[r²SCAN] VW2Cr3 (P4/mmm): formation energy = 0.10 eV/atom